Simulation summary

- hexagonal ruthenium in P6₃/mmc, no. 194, free-standing 1.71 nm thick (0001) film, thickness: 8 atomic layers, adsorbate: H (ordered, top side only), coverage: 7.9 atoms/nm²: PBEsol on rescaled r²SCAN geometries (remark: not checked against measurements) E_ads per H atom (vs. ½ H₂, negative = exothermic, ZPE excluded) -0.81 eV